the junction between MgSe and GaSb grown on InAs0.75P0.25(110) was studied in HSE06 + SOC, where its hole barrier from MgSe into GaSb equals -2.63 eV, its calculated energy gap of MgSe equals 3.34 eV and its calculated energy gap of GaSb equals 0.675 eV. Within a dielectric-dependent hybrid + SOC, the junction between LaAlO3 and SrSnxTi1−xO3 (x = 0.25) grown on NaTa0.75Nb0.25O3(001) is found to have a hole barrier from LaAlO3 into SrSn0.25Ti0.75O3 of 0.143 eV, a calculated energy gap of LaAlO3 of 5.39 eV and a calculated energy gap of SrSn0.25Ti0.75O3 of 3.87 eV. Within HSE06 + SOC, the junction between InxGa1−xP (x = 0.6875) and Ge grown on Ge(110) is found to have a hole barrier from In0.6875Ga0.3125P into Ge of -0.869 eV, a calculated energy gap of In0.6875Ga0.3125P of 1.69 eV and a calculated energy gap of Ge of 0.716 eV. the junction between BiScO3 and LaScO3 grown on BiScO3(001) was studied in a dielectric-dependent hybrid + SOC, where its hole barrier from BiScO3 into LaScO3 equals 0.870 eV, its calculated energy gap of BiScO3 equals 3.49 eV and its calculated energy gap of LaScO3 equals 6.18 eV. Al0.4375Ga0.5625N/Al0.875Ga0.125N on Al0.25Ga0.75N(10−10) was studied in HSE06 + SOC (remark: this method failed a lab check: barrier for holes), where its hole barrier from Al0.4375Ga0.5625N into Al0.875Ga0.125N equals 0.323 eV. the junction between Zn0.625Cd0.375S0.5625Se0.4375 and In0.125Al0.875As0.6875P0.3125 grown on Ge(110) was studied in HSE06 + SOC, where its hole barrier from Zn0.625Cd0.375S0.5625Se0.4375 into In0.125Al0.875As0.6875P0.3125 equals -0.682 eV, its calculated energy gap of Zn0.625Cd0.375S0.5625Se0.4375 equals 2.27 eV and its calculated energy gap of In0.125Al0.875As0.6875P0.3125 equals 1.99 eV. Within a dielectric-dependent hybrid + SOC, the junction between LaScO3 and YScO3 grown on KTaO3(001) is found to have a hole barrier from LaScO3 into YScO3 of -0.0250 eV, a calculated energy gap of LaScO3 of 6.20 eV and a calculated energy gap of YScO3 of 6.53 eV. K0.5Ag0.5NbO3/SrSn0.5Ti0.5O3 on KTa0.5Sb0.5O3(001) was studied in a dielectric-dependent hybrid + SOC, where its hole barrier from K0.5Ag0.5NbO3 into SrSn0.5Ti0.5O3 equals 0.707 eV, its calculated energy gap of K0.5Ag0.5NbO3 equals 2.71 eV and its calculated energy gap of SrSn0.5Ti0.5O3 equals 5.24 eV.